Calculated properties

Calculations on monoclinic bismuth dioxide (BiO2) [C2/c] with LDA yield a calculated lowest direct bandgap of 1.365 eV. In experiments on it, the optical gap is 2.0 eV (monoclinic, powder, UV-Vis diffuse reflectance).
Calculations on hexagonal Cd3S2Se [P6_3mc] with HISS yield a calculated lowest direct bandgap of 2.172 eV.
With LAK, we obtain for monoclinic ScNbSe4 (scandium niobium selenide) [P2/c] (remark: doubtful: the gap is so narrow that the bands may be crossed or inverted) a calculated lowest direct bandgap of 0.093 eV.
With HSE06, we obtain for Rb2CdF2I2 [I4/mmm] (-1% biaxial strain in the (001) plane) a calculated lowest direct bandgap of 3.670 eV.